First-principles data

compound & symmetry & case & theory & remark & result \\
\hline
β-Ga2O3 & C2/m & C on O's site next to a vacancy of O, on the O site with 4 Ga neighbours at a mean 2.01 Å and the O site with 3 Ga neighbours at a mean 1.87 Å, net spin 0 μB at charge +2 and 1 μB at charge +1, in a metastable form at charge +1 & DD-r2SCAN & one charge is never the lowest (negative U) & mass-weighted displacement ΔQ between the charge states (+2/+1) 9.20 amu^½ Å; largest displacement of an atom between the charge states (+2/+1) 1.04 Å \\
diamond (carbon) & - & N on a lattice site (NC), spin state with total moment 1 μB for defect charge 0 and 0 μB for defect charge -1 & HISS & - & mass-weighted displacement ΔQ between the charge states (0/-1) 0.61 amu^½ Å; largest displacement of an atom between the charge states (0/-1) 0.14 Å \\
zinc(II) oxide (ZnO) & - & N–vacancy defect pair (NO–VZn), M$_{tot}$ = 1 μ_B at q = 0, M$_{tot}$ = 2 μ_B at q = -1, metastable state at q = 0 & HISS & one charge is never the lowest (negative U); may be a broken-symmetry spin state & mass-weighted displacement ΔQ between the charge states (0/-1) 2.76 amu^½ Å; largest displacement of an atom between the charge states (0/-1) 0.18 Å \\
elemental silicon (Si) & - & Ge–Zn defect pair (GeSi–ZnSi), spin state with total moment 1 μB for defect charge -1 and 0 μB for defect charge -2 & HSE06 hybrid DFT & - & mass-weighted displacement ΔQ between the charge states (-1/-2) 1.53 amu^½ Å; largest displacement of an atom between the charge states (-1/-2) 0.10 Å \\
theta-aluminium oxide & - & O vacancy (VO), oxygen site having 3 aluminum neighbours, mean distance 1.83 Å, excess of spin-up over spin-down worth 1 μB at charge +1 and 0 μB at charge 0, charge 0 relaxed to a metastable form & DD-r2SCAN & one charge is never the lowest (negative U) & mass-weighted displacement ΔQ between the charge states (+1/0) 2.17 amu^½ Å; largest displacement of an atom between the charge states (+1/0) 0.25 Å \\
aluminium nitride (AlN) & - & S on the N site (SN), spin state with total moment 0 μB for defect charge +1 and 1 μB for defect charge 0 & HISS & - & mass-weighted displacement ΔQ between the charge states (+1/0) 1.87 amu^½ Å; largest displacement of an atom between the charge states (+1/0) 0.21 Å \\
cadmium(II) telluride (CdTe) & - & Sb on the Cd site (SbCd), spin state with total moment 0 μB for defect charge +1 and 1 μB for defect charge 0 & HISS & - & mass-weighted displacement ΔQ between the charge states (+1/0) 9.61 amu^½ Å; largest displacement of an atom between the charge states (+1/0) 0.72 Å \\
gallium(III) nitride (GaN) & - & Ge–vacancy defect pair (GeGa–VN), M$_{tot}$ = 0 μ_B at q = +2, M$_{tot}$ = 1 μ_B at q = +1, metastable state at q = +1 & HISS & the pair isn't bound at some charges & mass-weighted displacement ΔQ between the charge states (+2/+1) 3.78 amu^½ Å; largest displacement of an atom between the charge states (+2/+1) 0.24 Å \\